Compound	Symmetry	Theory	Remark	Result
mikasaite (iron(III) sulfate)	-	r²SCAN+U	-	highest lattice vibrational frequency 1269 cm⁻¹; highest long-wavelength LO phonon frequency ωLO 1263 cm⁻¹; average phonon wavenumber 512 cm⁻¹; Debye temperature from the first moment of the phonon density of states 982 K; largest phonon DOS gap 387 cm⁻¹; E_ZPE 95.2 meV per atom
CuScOS	R-3m	r2SCAN	-	highest lattice vibrational frequency 641 cm⁻¹; highest long-wavelength LO phonon frequency ωLO 641 cm⁻¹; average phonon wavenumber 259 cm⁻¹; Debye temperature from the first moment of the phonon density of states 496 K; largest phonon DOS gap 7 cm⁻¹; E_ZPE 48.1 meV per atom
BaSrGe	Pnma	r2SCAN	may be too low, without LO-TO splitting	highest lattice vibrational frequency 156 cm⁻¹
Y5N	R-3m	r2SCAN	-	highest lattice vibrational frequency 384 cm⁻¹; average phonon wavenumber 161 cm⁻¹; Debye temperature from the first moment of the phonon density of states 310 K; largest phonon DOS gap 48 cm⁻¹; E_ZPE 30.0 meV per atom; constant-volume specific heat capacity at 298 K 0.306 kJ/(kg K)
Ag2Pt3O8	C2/m	r2SCAN	may be too low, without LO-TO splitting	highest lattice vibrational frequency 628 cm⁻¹
K6MnS4	P63mc	r²SCAN+rVV10	-	highest lattice vibrational frequency 293 cm⁻¹; highest long-wavelength LO phonon frequency ωLO 293 cm⁻¹; average phonon wavenumber 146 cm⁻¹; Debye temperature from the first moment of the phonon density of states 280 K; largest phonon DOS gap 35 cm⁻¹; E_ZPE 27.1 meV per atom
BaCdP2O7	P-1	r2SCAN	-	highest lattice vibrational frequency 1224 cm⁻¹; highest long-wavelength LO phonon frequency ωLO 1224 cm⁻¹; average phonon wavenumber 454 cm⁻¹; Debye temperature from the first moment of the phonon density of states 871 K; largest phonon DOS gap 161 cm⁻¹; E_ZPE 84.5 meV per atom
tin disulfide	R-3m	r²SCAN+rVV10	-	highest lattice vibrational frequency 362 cm⁻¹; average phonon wavenumber 211 cm⁻¹; Debye temperature from the first moment of the phonon density of states 405 K; largest phonon DOS gap 11 cm⁻¹; E_ZPE 39.3 meV per atom; constant-volume specific heat capacity at 298 K 0.371 kJ/(kg K)
podlesnoite (BaCa2(CO3)2F2)	-	r2SCAN	-	highest lattice vibrational frequency 1582 cm⁻¹; average phonon wavenumber 466 cm⁻¹; Debye temperature from the first moment of the phonon density of states 894 K; largest phonon DOS gap 315 cm⁻¹; E_ZPE 86.6 meV per atom; constant-volume specific heat capacity at 298 K 0.605 kJ/(kg K)
Ba3Fe2WO9	P63mc	r²SCAN+U	-	highest lattice vibrational frequency 805 cm⁻¹; average phonon wavenumber 303 cm⁻¹; Debye temperature from the first moment of the phonon density of states 581 K; largest phonon DOS gap 67 cm⁻¹; E_ZPE 56.3 meV per atom; constant-volume specific heat capacity at 298 K 0.357 kJ/(kg K)
Zr2TeS3	C2/m	r²SCAN+rVV10	may be too low, without LO-TO splitting	highest lattice vibrational frequency 333 cm⁻¹
CsCl-type ruthenium aluminide	-	r2SCAN	-	highest lattice vibrational frequency 359 cm⁻¹; average phonon wavenumber 239 cm⁻¹; Debye temperature from the first moment of the phonon density of states 459 K; largest phonon DOS gap 66 cm⁻¹; E_ZPE 44.5 meV per atom; constant-volume specific heat capacity at 298 K 0.345 kJ/(kg K)